alpha-cristobalite SiO2 (101) surface carrying 4.9 × 10¹⁴ single silanols/cm², band of the O-H stretch of OH bonded to Hf and Si (one mode per cell) at the reacting site after the step O-H* + Hf(NEt2)4 → O-Hf(NEt2)3* + HNEt2, 1.6 nm² cell by PBEsol (remark: the product may have lower forms) => average bond length for the stretching mode 0.979 Å
reaction SiCl3N(C(CH3)(NCH3))(CH3)* ⟶ Me-amd* + SiCl3* on a NiSi(010) slab terminated by Ni and Si (cell axes ordered b < a < c), Me-amd: N,N'-dimethylacetamidinate by harmonic transition-state theory on rev-vdW-DF2 (remark: this method missed its lab check on barriers; a lower, chelated state may have been missed; the saddle is mainly another motion than the bond's breaking) => log10 of the forward rate constant in s⁻¹ at 200 °C 1.1, log10 of the forward rate constant in s⁻¹ at 300 °C 3.2, log10 of the forward rate constant in s⁻¹ at 400 °C 4.6
wurtzite AlN (P63mc), Pt on Al's site, net spin 3 μB at charge 0 and 2 μB at charge -1 by HSE06 (remark: such energies were too low in their lab check) => vertical luminescence energy for conduction-band electron capture, initial defect charge 0 2.16 eV, E_opt (vertical), electron photoionization to the conduction band from charge -1 3.38 eV, vertical emission energy for radiative hole capture at charge state -1 2.21 eV, vertical photoionisation energy for hole release from charge state 0 3.44 eV
an As vacancy near the interface of Al2O3 on Ga-terminated GaAs(001), 1.7 Å into the GaAs from interface 1, the upper cation-terminated (001) face of GaAs against Al2O3 by HSE06 (remark: one site in one model; a metastable level; includes a wider rearrangement of the stack; this method missed its lab check) => E(+3/+2) − EV, with EV of GaAs 0.23 eV, E(+1/0) − EV, with EV of GaAs 0.92 eV, E(0/-1) − EV, with EV of GaAs 0.91 eV
rutile (titanium dioxide), Re replacing Ti (Re_Ti), charge 0, spin 3/2, about D2h symmetry, nucleus: Ti with 6 O at 1.93 to 1.99 Å, 3.57 Å from the atom with the most spin, mean of 4 alike by PBEsol on HSE06 geometries => net unpaired spin inside the atomic Voronoi polyhedron 0.051 electrons
zinc-blende gallium phosphide, Si–O complex (Si_Ga–O_P), charge 0, Cs symmetry by HSE06 at r²SCAN's lattice => length of the Si–O bond at the defect center in a supercell of 64 lattice sites with single-k-point sampling 1.617 Å
the aqueous cleavage of the Si-F bond of Si(OH)3-F by H3PO4, 3 further explicit waters, etchant at 1 mol/L, associative path by PBE0-D3(BJ)/SMD//B3LYP-D4 (remark: this method missed its lab check) => relative Gibbs energy of the intermediate adduct (25 °C, separated reactants taken as zero) 16.1 kJ/mol
tantalum diboride (#191), Cl interstitial migration, in the fastest direction, nearly isotropic by RPBE + harmonic transition-state theory on rescaled r²SCAN geometries and vibrations (remark: not checked against measurements; the real crystal is probably full of vacancies, unlike this ideal one; the small cell strains the interstitial, raising its energy; the small cell strains the saddle, raising its energy; most of the impurity would be trapped at vacancies, so a measured diffusivity would be lower) => log10 diffusivity (m²/s, T = 100 °C) -18.2, log10 diffusivity (m²/s, T = 400 °C) -13.2, log10 diffusivity (m²/s, T = 800 °C) -10.8, Arrhenius activation energy Ea of diffusion at 400 °C 0.84 eV, log10 of the diffusion pre-exponential factor D0 (m²/s) at 400 °C -6.9